DFT results

AlB2Mn2 [P4/mbm, #127]; r2SCAN; ΔHf -0.4 eV/atom
Br6LaNa2Tl [R3, #146]; r2SCAN+rVV10; ΔHf -1.8 eV/atom
Cu2InS3 [Fdd2, #43]; r2SCAN; ΔHf -0.5 eV/atom
Hf6NbRh5 [Immm, #71]; r2SCAN; ΔHf -0.8 eV/atom
Fe2O9Sr3Te [P-3m1, #164]; r2SCAN+U; ΔHf -2.4 eV/atom
quaternary Heusler AlCoFeTi; r2SCAN; ΔHf -0.5 eV/atom
Al7Co6Y7 [P4/mbm, #127]; r2SCAN; ΔHf -0.4 eV/atom
YCu3Zn2 [Cmmm]; r2SCAN; ΔHf -0.3 eV/atom
YPdB4 [I4/mmm]; r2SCAN; ΔHf -0.6 eV/atom
MgO6PuRa2 [Fm-3m, #225]; r2SCAN+U; ΔHf -3.0 eV/atom
C6H12N2O3 [P-1]; r2SCAN+rVV10; ΔHf -0.4 eV/atom
Sr3Pd3Si2 [Pnma]; r2SCAN; ΔHf -0.8 eV/atom
AuGa2Pd6 [Fmmm, #69]; r2SCAN; ΔHf -0.4 eV/atom
AlFe2O4 [P4122, #91]; r2SCAN+U; ΔHf -2.2 eV/atom
F2Pd [P21/c, #14]; r2SCAN; ΔHf -1.3 eV/atom [observed: F2Pd (phase not stated): formation enthalpy = -112 kcal/mol (298 K)]
NiO6TeTl [P42nm, #102]; r2SCAN+U; ΔHf -1.0 eV/atom
Eu2IrLiO6 [P21/c, #14]; r2SCAN; ΔHf -2.3 eV/atom
C11H15AgCl2N2O6S [P21, #4]; r2SCAN+rVV10; ΔHf -0.4 eV/atom
BiGe2La2 [P4/mbm, #127]; r2SCAN+rVV10; ΔHf -0.9 eV/atom
CrMnSe4 [P2/m, #10]; r2SCAN+rVV10; ΔHf -0.7 eV/atom
Ba4SrZn [P4/mmm, #123]; r2SCAN; ΔHf -0.1 eV/atom
Pd9SnV2 [P4/mmm, #123]; r2SCAN; ΔHf -0.3 eV/atom
Al2CCuTa3 [Fd-3m, #227]; r2SCAN; ΔHf -0.5 eV/atom
C15H14BrN [Cc, #9]; r2SCAN+rVV10; ΔHf 0.0 eV/atom